With transition-state theory on optB88-vdW//r2SCAN+rVV10, we obtain for the reaction Hf(OtBu)4 → C16H35HfO4* + H* (by C-H scission; Hf(OtBu)4 = tetrakis(tert-butoxo)hafnium) at a full inhibitor layer of 3-hexyne (bound by hexyne → C6H9* + ½ H2; 3.4 per nm²), less one molecule per cell, on pristine W(110) (surface cell area 1.48 nm², p = 10 Pa) (remark: not checked against measurements; an unconfirmed saddle; assumes that the H is carried off; its electronic state is in doubt; with estimated vibrations) a log10 of the net turnover frequency in s⁻¹ at 150 °C, neglecting competing reactions of -4.6, a log10 of the net turnover frequency in s⁻¹ at 250 °C, neglecting competing reactions of -5.1 and a log10 of the net turnover frequency in s⁻¹ at 350 °C, neglecting competing reactions of -5.5.
With transition-state theory on r2SCAN+rVV10, we obtain for the reaction [C5H9O2]* + MoCl5 → Cl* + [C5H9O2]MoCl4 at a full inhibitor layer of pivalic acid (bound by tBuCOOH + OH* → C5H9O2* + H2O; 2.8 per nm²) on amorphous SiO2 film surface with an areal OH density of 4.1/nm² (surface cell area 1.45 nm², p = 10 Pa) (remark: not checked against measurements; an unconfirmed saddle; one patch of a glass that a learned potential made; the slab has a lower form; with estimated vibrations) a log10 of the net turnover frequency in s⁻¹ at 250 °C, neglecting competing reactions of -2.5, a log10 of the net turnover frequency in s⁻¹ at 400 °C, neglecting competing reactions of -2.1 and a log10 of the net turnover frequency in s⁻¹ at 550 °C, neglecting competing reactions of -1.8.
With transition-state theory on r2SCAN+rVV10, we obtain for the reaction O-H* + MoCl5 → O-MoCl4* + HCl at a full inhibitor layer of (dimethylamino)trimethylsilane (bound by SiMe3(NMe2) + H* → SiC3H9* + C2H7N; 3.0 per nm²), less one molecule per cell, on hydroxylated m-ZrO2(-111) with 4.5 bridging OH/nm² (surface cell area 1.33 nm², p = 10 Pa) (remark: not checked against measurements; from a constrained structure, not a true saddle; with estimated vibrations) a log10 of the net turnover frequency in s⁻¹ at 250 °C, neglecting competing reactions of 4.1, a log10 of the net turnover frequency in s⁻¹ at 400 °C, neglecting competing reactions of 4.1 and a log10 of the net turnover frequency in s⁻¹ at 550 °C, neglecting competing reactions of 4.0.
Calculations on the reaction Si-H* + HfCl4 → Si-Cl* + HfHCl3 on β-Si3N4(0001) surface terminated with 6.0 Si-H and 6.0 NH groups per nm² (surface cell area 1.50 nm², p = 10 Pa) with transition-state theory on HSE06-D3(BJ)//r2SCAN+rVV10 (remark: r2SCAN+rVV10 missed its lab check on sticking probabilities) yield a log10 of the net turnover frequency in s⁻¹ at 150 °C, neglecting competing reactions of -9.8, a log10 of the net turnover frequency in s⁻¹ at 250 °C, neglecting competing reactions of -8.2, a log10 of the net turnover frequency in s⁻¹ at 350 °C, neglecting competing reactions of -7.0 and a log10 of the net turnover frequency in s⁻¹ at 450 °C, neglecting competing reactions of -6.2.
Calculations on the reaction [C5H7O2]* + RuCp2 → C5H5* + [C5H7O2]Ru(C5H5)* (RuCp2 = bis(cyclopentadienyl)ruthenium) at a full inhibitor layer of acetylacetone (enol) (bound by Hacac → C5H7O2* + ½ H2; 3.4 per nm²) on clean TiN(100) (surface cell area 1.78 nm², p = 10 Pa) with transition-state theory on optB88-vdW//r2SCAN+rVV10 (remark: not checked against measurements; from a constrained structure, not a true saddle; the final products' energy is unknown; with estimated vibrations) yield a log10 of the net turnover frequency in s⁻¹ at 150 °C, neglecting competing reactions of -63.9, a log10 of the net turnover frequency in s⁻¹ at 250 °C, neglecting competing reactions of -51.6 and a log10 of the net turnover frequency in s⁻¹ at 350 °C, neglecting competing reactions of -43.2.
With transition-state theory on r2SCAN+rVV10, we obtain for the reaction OH* + OctPO3H2 → C8H18O3P* + H2O (OctPO3H2 = octylphosphonic acid) on amorphous Al2O3 film surface with an areal OH density of 7.2/nm² (surface cell area 2.22 nm², p = 10 Pa) (remark: this method missed its lab check on sticking probabilities; includes a surface proton's move; no saddle was found; one patch of a glass that a learned potential made; other bonds change too; the path is probably at a poor site; the slab has a lower form; with estimated vibrations) a log10 of the net turnover frequency in s⁻¹ at 150 °C, neglecting competing reactions of -2.4, a log10 of the net turnover frequency in s⁻¹ at 250 °C, neglecting competing reactions of 1.3, a log10 of the net turnover frequency in s⁻¹ at 350 °C, neglecting competing reactions of 3.5 and a log10 of the net turnover frequency in s⁻¹ at 450 °C, neglecting competing reactions of 4.1.
Calculations on the reaction RuCp2 → C10H9Ru* + H* (by C-H scission, with further changes of bonds; RuCp2 = bis(cyclopentadienyl)ruthenium) on bare (001) face of TiSi2 in the C54 structure (Strukturbericht notation) (surface cell area 1.57 nm², p = 10 Pa) with transition-state theory on rev-vdW-DF2//r2SCAN+rVV10 (remark: this method missed its lab check on sticking probabilities; a higher saddle may lie on the way; includes a rearrangement of the surface; other bonds change too; the adsorbed molecule has a nearly broken bond; the slab has a lower form) yield a log10 of the net turnover frequency in s⁻¹ at 150 °C, neglecting competing reactions of 4.2, a log10 of the net turnover frequency in s⁻¹ at 250 °C, neglecting competing reactions of 4.2, a log10 of the net turnover frequency in s⁻¹ at 350 °C, neglecting competing reactions of 4.1 and a log10 of the net turnover frequency in s⁻¹ at 450 °C, neglecting competing reactions of 4.1.
With transition-state theory on HSE06-D3(BJ)//r2SCAN+rVV10, we obtain for the reaction O-H* + Hf(MeCp)2Me2 → O-Hf(MeCp)Me2* + MeCpH (Hf(MeCp)2Me2 = dimethylbis(methylcyclopentadienyl)hafnium) at a full inhibitor layer of aniline (bound by aniline + OH* → C6H6N* + H2O; 4.2 per nm²), less one molecule per cell, on amorphous HfO2 film surface with an areal OH density of 6.7/nm² (surface cell area 1.19 nm², p = 10 Pa) (remark: not checked against measurements; a surface atom is drawn up, over an unknown barrier; an unconfirmed saddle; one patch of a glass that a learned potential made; with estimated vibrations) a log10 of the net turnover frequency in s⁻¹ at 150 °C, neglecting competing reactions of -29.7, a log10 of the net turnover frequency in s⁻¹ at 250 °C, neglecting competing reactions of -24.5 and a log10 of the net turnover frequency in s⁻¹ at 350 °C, neglecting competing reactions of -21.0.
With transition-state theory on HSE06-D3(BJ)//r2SCAN+rVV10, we obtain for the reaction Si-H* + MoO2Cl2 → Si-(MoO2Cl2·H)* on Si(110) surface with each topmost Si atom capped by one hydrogen atom (surface cell area 1.25 nm², p = 10 Pa) (remark: r2SCAN+rVV10 missed its lab check on sticking probabilities; the product can fall back, so it assumes a further step that takes 1 s; with estimated vibrations) a log10 of the net turnover frequency in s⁻¹ at 150 °C, neglecting competing reactions of -5.5, a log10 of the net turnover frequency in s⁻¹ at 250 °C, neglecting competing reactions of -6.9, a log10 of the net turnover frequency in s⁻¹ at 350 °C, neglecting competing reactions of -8.0 and a log10 of the net turnover frequency in s⁻¹ at 450 °C, neglecting competing reactions of -8.7.
With transition-state theory on r2SCAN+rVV10, we obtain for the reaction SiH2(NEt2)2 → SiH(NEt2)2* + H* (SiH2(NEt2)2 = bis(diethylamino)silane) at a full inhibitor layer of aniline (bound by aniline → C6H6N* + ½ H2; 1.9 per nm²) on pristine Ru(0001) (surface cell area 1.57 nm², p = 10 Pa) (remark: not checked against measurements; assumes that the H is carried off; with estimated vibrations) a log10 of the net turnover frequency in s⁻¹ at 150 °C, neglecting competing reactions of 4.3, a log10 of the net turnover frequency in s⁻¹ at 250 °C, neglecting competing reactions of 4.2 and a log10 of the net turnover frequency in s⁻¹ at 350 °C, neglecting competing reactions of 4.2.
Calculations on the reaction O-[C5H13O2Si]* + Ru(EtCp)2 → O-Ru(EtCp)* + [C5H13O2Si]EtCp (Ru(EtCp)2 = bis(ethylcyclopentadienyl)ruthenium) at a full inhibitor layer of trimethoxy(propyl)silane (bound by Si(nPr)(OMe)3 + H* → SiC5H13O2* + CH4O; 2.0 per nm²), less one molecule per cell, on amorphous WO3, OH coverage 4.1 nm⁻² (native WOx model) (surface cell area 1.46 nm², p = 10 Pa) with transition-state theory on r2SCAN+rVV10 (remark: not checked against measurements; from a constrained structure, not a true saddle; one patch of a glass that a learned potential made; the final products' energy is unknown; with estimated vibrations) yield a log10 of the net turnover frequency in s⁻¹ at 150 °C, neglecting competing reactions of -53.2, a log10 of the net turnover frequency in s⁻¹ at 250 °C, neglecting competing reactions of -43.3 and a log10 of the net turnover frequency in s⁻¹ at 350 °C, neglecting competing reactions of -36.5.
With transition-state theory on HSE06-D3(BJ)//r2SCAN+rVV10, we obtain for the reaction O-H* + HfCl4 → O-HfCl3* + HCl at a full inhibitor layer of ethanol (bound by EtOH + OH* → C2H5O* + H2O; 5.6 per nm²), less one molecule per cell, on Cu2O(100) slab with 5.6 bridge-bonded OH per nm² (native Cu oxide model) (surface cell area 1.43 nm², p = 10 Pa) (remark: not checked against measurements; with estimated vibrations) a log10 of the net turnover frequency in s⁻¹ at 150 °C, neglecting competing reactions of 2.2, a log10 of the net turnover frequency in s⁻¹ at 250 °C, neglecting competing reactions of 1.9 and a log10 of the net turnover frequency in s⁻¹ at 350 °C, neglecting competing reactions of 1.5.
Calculations on the reaction O-H* + Ru(EtCp)2 → O-Ru(EtCp)* + EtCpH (Ru(EtCp)2 = bis(ethylcyclopentadienyl)ruthenium) at a full inhibitor layer of ethanol (bound by EtOH + OH* → C2H5O* + H2O; 4.1 per nm²), less one molecule per cell, on amorphous TiO2 with 4.1 OH per nm² (1.46 nm² cell, gas at 10 Pa) with transition-state theory on HSE06-D3(BJ)//r2SCAN+rVV10 (remark: not checked against measurements; an unconfirmed saddle; one patch of a glass that a learned potential made; the separated products may be too high; with estimated vibrations) yield a log10 of the net turnover frequency in s⁻¹ at 150 °C, neglecting competing reactions of -22.2, a log10 of the net turnover frequency in s⁻¹ at 250 °C, neglecting competing reactions of -18.2 and a log10 of the net turnover frequency in s⁻¹ at 350 °C, neglecting competing reactions of -15.6.
With transition-state theory on optB88-vdW//r2SCAN+rVV10, we obtain for the reaction Ru(C6H6)(chd) → Ru(C6H6)* + chd (Ru(C6H6)(chd) = (benzene)(1,3-cyclohexadiene)ruthenium) on AlN(0001) with a mixed 3:1 NH2:NH3 termination, one group on every top Al atom (surface cell area 1.00 nm², p = 10 Pa) (remark: r2SCAN+rVV10 missed its lab check on sticking probabilities; a lower path may exist; a spin crossing wasn't calculated; the path was followed in a higher electronic state; the polar slab has an unscreened field) a log10 of the net turnover frequency in s⁻¹ at 150 °C, neglecting competing reactions of -21.8, a log10 of the net turnover frequency in s⁻¹ at 250 °C, neglecting competing reactions of -17.4, a log10 of the net turnover frequency in s⁻¹ at 350 °C, neglecting competing reactions of -14.4 and a log10 of the net turnover frequency in s⁻¹ at 450 °C, neglecting competing reactions of -12.2.
Calculations on the reaction C8H17S* → C8H17* + S* at a full inhibitor layer of 1-octanethiol (bound by OctSH → C8H17S* + ½ H2; 6.1 per nm²) on pristine Cu(111) (1.48 nm² surface unit cell) with transition-state theory on optB88-vdW//r2SCAN+rVV10 (remark: r2SCAN+rVV10 missed its lab check on layers' densities and losses; the product can fall back, so it assumes a further step that takes 1 s; the products may lie far above their lowest places) yield a log10 of the net turnover frequency in s⁻¹ at 150 °C, neglecting competing reactions of -15.0, a log10 of the net turnover frequency in s⁻¹ at 250 °C, neglecting competing reactions of -12.2, a log10 of the net turnover frequency in s⁻¹ at 350 °C, neglecting competing reactions of -10.2 and a log10 of the net turnover frequency in s⁻¹ at 450 °C, neglecting competing reactions of -8.8.
With transition-state theory on rev-vdW-DF2//r2SCAN+rVV10, we obtain for the reaction O-H* + HfCl4 → O-HfCl3* + HCl at a full inhibitor layer of acetic acid (bound by AcOH + OH* → C2H3O2* + H2O; 3.9 per nm²), less one molecule per cell, on amorphous Ta2O5 film surface with an areal OH density of 4.7/nm² (surface cell area 1.27 nm², p = 10 Pa) (remark: not checked against measurements; one patch of a glass that a learned potential made; other bonds change too; the slab has a lower form; with estimated vibrations) a log10 of the net turnover frequency in s⁻¹ at 150 °C, neglecting competing reactions of 4.2, a log10 of the net turnover frequency in s⁻¹ at 250 °C, neglecting competing reactions of 4.1 and a log10 of the net turnover frequency in s⁻¹ at 350 °C, neglecting competing reactions of 4.1.
With transition-state theory on optB88-vdW//r2SCAN+rVV10, we obtain for the reaction [C4H10O3P]* + Mo(cht)(CO)3 → [C4H10O3P]Mo(cht)(CO)2* + CO (Mo(cht)(CO)3 = tricarbonyl(cycloheptatriene)molybdenum) at a full inhibitor layer of butylphosphonic acid (bound by BuPO3H2 → PC4H10O3* + ½ H2; 5.9 per nm²), less one molecule per cell, on pristine Mo(110) (surface cell area 1.54 nm², p = 10 Pa) (remark: not checked against measurements; a structure isn't fully relaxed; from a constrained structure, not a true saddle; the final products' energy is unknown; the reference layer relaxed to a lower form; with estimated vibrations) a log10 of the net turnover frequency in s⁻¹ at 150 °C, neglecting competing reactions of -52.3, a log10 of the net turnover frequency in s⁻¹ at 250 °C, neglecting competing reactions of -43.1 and a log10 of the net turnover frequency in s⁻¹ at 350 °C, neglecting competing reactions of -36.9.